DFT results

Within WC, CaBeSbH (space group P3m1) is found to have a calculated Eg of 1.30 eV.
strontium platinum bromide (SrPtBr6) (space group #148) was studied in DFT (PBEsol), where its ΔHf equals -1.08 eV/atom.
YRu2Cd3 intermetallic (space group #191) was studied in DFT (PBEsol), where its elastic stiffness coefficient c33 equals 234.2 GPa, its elastic stiffness coefficient c44 equals 49.62 GPa, its Hill-averaged Poisson ratio equals 0.354, its polycrystalline longitudinal sound velocity equals 4.386 km/s, its shear sound speed (polycrystalline) equals 2.086 km/s and its Debye temperature derived from elastic moduli equals 260.0 K.
Within r2SCAN+D4, Sb2STe2 (space group P2/m) is found to have a calculated lowest direct band-gap energy E_dir of 0.396 eV.
Sc3Co4Cu intermetallic (space group #166) was studied in SevenNet-0 (machine-learned potential), where its ΔHf equals -0.26 eV/atom.
Within rev-vdW-DF2, ordered Ga0.5Al0.5Te0.125Se0.875 (space group #156) is found to have an average volume per atom of 25.7 Å³/atom.
Within r2SCAN meta-GGA, gadolinium titanium oxide (Gd3TiO) (space group #115) (on the lattice of Gd3ZrO) is found to have a net magnetic moment μ of 0.35 μ_B/atom.
Ag4Ni5 (space group I4/mmm) was studied in MACE-MPA-0 (machine-learned potential), where its bulk elastic modulus equals 115 GPa.